First-principles data

Calculations on Sr2YBiSe5 (No. 62) with r2SCAN+rVV10 yield an energy of formation of -1.77 eV per atom.
With DFT-r2SCAN, we obtain for NaLaRu4As4 (No. 123) a shear modulus of 41 GPa and a Young's modulus of 105 GPa.
With DFT-r2SCAN, we obtain for CoInSn2 (No. 11) a volume of 21.6 Å³ per atom.
Calculations on CaBe(CO3)2 (No. 15) with DFT-r2SCAN yield a net moment of 0.00 μB per atom.
Calculations on ordered Zr0.5Ti0.5O2 (No. 15) with AFQMC on cohesion (against r2SCAN) yield a correction by AFQMC to the cohesive energy of 0.01 eV per atom.
With DFT-r2SCAN, we obtain for Al3SbTe3 (No. 160) a volume of 31.0 Å³ per atom.
With DFT-r2SCAN, we obtain for Mn2IrAl (No. 59) a volume of 13.9 Å³ per atom.
Calculations on Pt2MnAl (No. 139) with DFT-r2SCAN (remark: the magnetic order is undecided) yield a net moment of 0.00 μB per atom.
Calculations on the (100) surface of Mn3NiSi (P213) with DFT-r2SCAN yield a work function of 4.03 eV.
Calculations on IrAlH6 (No. 149) with DFT-r2SCAN yield a net moment of 0.00 μB per atom.
Calculations on Ta2Mn3Co (No. 194) with DFT-r2SCAN yield a largest atomic moment of 2.58 μB, a magnetisation of 0.00 T, a size of the spin polarisation at Fermi level of 0.00 % and a lead of parallel spins over the best other order of -32 meV per magnetic atom.
With DFT-r2SCAN, we obtain for Os2TaAl (No. 225) a density of 16.49 g/cm³, an energy above competing phases of -185 meV/atom, a cohesive energy of 7.60 eV/atom and a states at Fermi level of 0.03 per eV per atom.
With DFT-r2SCAN, we obtain for Mn3AlN (No. 221) a largest atomic moment of 2.90 μB, a magnetisation of 0.00 T, a size of the spin polarisation at Fermi level of 0.00 % and a lead of parallel spins over the best other order of -69 meV per magnetic atom.
With DFT-r2SCAN, we obtain for HfMnZn2 (No. 11) a net moment of 0.00 μB per atom.
Calculations on P2O5 (No. 5) (gap: G0W0) with the Bethe-Salpeter equation (on r2SCAN's bands, from G0W0's gap) yield a calculated photon energy of the first bright exciton (counted from G0W0's gap) of 7.74 eV.
With DFT-r2SCAN, we obtain for FeCo7 (No. 187) a net moment of 1.88 μB per atom.